Simulation summary

TiN(100) (clean surface), N atom (bonded to 2 H and C, and to Ti of the surface) of intact adsorbed BuNH2, coverage 0.86 × 10¹⁴ cm⁻² | r²SCAN ΔSCF on r²SCAN+rVV10 geometries (remark: its lab check passed, but had no case like this) | ΔBE_initial(N 1s) vs. substrate peak 1.76 eV
0.781 at.% Tl-substituted Ge (Fd-3m, impurity density 3.4×10²⁰ cm⁻³), non-SOC calculation, ordered array of neutral impurities, host at its undoped r2SCAN lattice constants, conduction band edge defined at L | r²SCAN (remark: not checked against measurements) | cell volume times rms matrix element of the dopant potential between valence states separated by 0.48 Å⁻¹ and lying 0.28 eV from the band edge 100 eV Å³
alpha-AlF3 (01-12), 5-fold coordinated site, ligand transfer F* + BBr3 → Br* + BFBr2, which hands Br to a top Al atom (originally bonded to 5 F), 1.92 nm² supercell | ωB97M-V//r²SCAN+rVV10 (remark: r2SCAN+rVV10 missed its lab check on barriers; a lower path may exist) | forward activation barrier starting from the adsorbed reactant 0.53 eV | ETS relative to the separated reactants -0.61 eV | energy barrier of the back reaction from the adsorbed products 0.78 eV
MFM capacitor at 0 V (ferroelectric: tetragonal P4mm PbTiO3 (001), both electrodes: Pt (001)), 13 cation planes thick, ending in PbO, fcc Pt strained to fit the film, abrupt single-domain model | PBEsol with a finer k-mesh on r²SCAN+rVV10 geometries (remark: the same calculation in r2SCAN+rVV10 missed its lab check; includes any change in the interface's bonding) | n-type Schottky barrier for P away from the electrode relative to P toward it 0.33 eV
amorphous In-Ga-Zn oxide (In:Ga:Zn = 2:2:1), O atom (bonded to 2 Ga and 1 Zn at 1.81 to 1.99 Å), defect-free, quenched sample 8 | r²SCAN (remark: such values missed their lab check; a learned potential made the glass) | C_Q (e²qQ/h) of ¹⁷O 5.02 MHz | EFG asymmetry parameter η 0.22
F-43m InAs containing 2.8×10²⁰ cm⁻³ of Mg_In defects (1.56% of In sites), ordered neutral dopants, lattice constants fixed at pristine r2SCAN+rVV10 values | r²SCAN (remark: not checked against measurements) | ⟨Δa/a⟩ expected on full cell relaxation -0.048 % | Δa/a per unit doping concentration -1.73 Å^3 | calculated band gap change due to dopant-induced lattice strain alone 0.008 eV
a 5-atom Ir cluster on a free monolayer of MoS2, with one top S in 16 missing, lowest form found, unreacted with the surface | r²SCAN+rVV10 (remark: this method missed its lab check; rests on an intact structure that is metastable against reacting with the surface) | energy per atom relative to the bulk metal 2.28 eV | binding energy per atom relative to free atoms (positive = bound) 5.30 eV
sinoite (Si2ON2), interstitial Fe atom | r²SCAN with HSE06 band edges (remark: a lower state may be missing; a further charge may be stable) | upper limit of the stable charge-state range 2 e | lowest stable charge state q -3 e
MoSi2(112) surface reaction SiF4* → SiF3* + F* (tetragonal structure, Si-terminated slab, 14.5 at./nm² of preadsorbed F), supercell area of 1.24 nm² | harmonic transition-state theory on RPBE//rev-vdW-DF2 (remark: the surface itself rearranges; the layer rearranges into a lower form than its reference; the layer has a lower arrangement that the search missed; counts from the reactant's rearranged layer; the top may be too high, as its layer is in a higher form than the reactant's; may include a further rebuilding of the surface; only an estimate, as no saddle converged) | log10 of the rate constant of the forward reaction in s⁻¹ at 200 °C -34.0 | log10 of the rate constant of the forward reaction in s⁻¹ at 300 °C -26.2 | log10 of the rate constant of the forward reaction in s⁻¹ at 400 °C -20.8
the reaction SiHCH3* → CH3* + SiH* on Si-terminated TaSi2(10-12) | optB88-vdW//rev-vdW-DF2 (remark: not checked against measurements; the surface itself rearranges) | ΔE_rxn (species adsorbed separately) 0.21 eV
P21/c monoclinic phase of Hf0.5Zr0.5O2 with Ga dopants at 6.25% of cation sites and charge-neutralizing O vacancies at 1.56% of sites, on a (001) polar-phase template at +3% epitaxial strain, in its own energetically favored orientation, one Hf15Zr15Ga2O63 quasirandom configuration | GGA-PBEsol (remark: not checked against measurements) | average clamped static dielectric constant 19.5 | εr,⊥ (static, clamped), long axis and twofold axis in the film's plane 21.4 | tr(ε∞)/3 5.04 | smallest principal value of εr^S (static) 16.8 | second-largest principal static permittivity at constant strain 20.1 | largest principal low-frequency dielectric constant, clamped (fixed strain) 21.7
amorphous In-Ga-Zn oxide (In:Ga:Zn = 10:1:1), O atom (bonded to 4 In at 2.08 to 2.29 Å), defect-free, quenched sample 1 | r²SCAN with semicore states (remark: such values missed their lab check; a learned potential made the glass) | C_Q (e²qQ/h) of ¹⁷O -2.11 MHz